Formula  Case  Method  Remark  Result
titanium-doped HfO2, orthorhombic, space group Pbcn (No. 60), 12.5% cation-site doping  stress-free, Hf28Ti4O64 SQS supercell, one configuration  r2SCAN+rVV10  -  mean q_B(Ti) 2.38 e; mean q_B(Hf) 2.74 e; mean q_B(O) -1.35 e
bare amorphous Al2O3 surface  reaction O-[C4H12NSi]* + HfCl4 → O-HfCl3* + [C4H12NSi]Cl* at a full inhibitor layer of (dimethylamino)trimethylsilane (bound by SiMe3(NMe2) → SiC4H12N* + CH3*; 0.9 per nm²), 1.11 nm² supercell  ωB97M-V//r2SCAN+rVV10  not checked against measurements; from a constrained structure, not a true saddle; one patch of a glass that a learned potential made  saddle-point energy relative to the isolated reactants -0.29 eV; activation energy E_a referenced to the adsorbed state 2.47 eV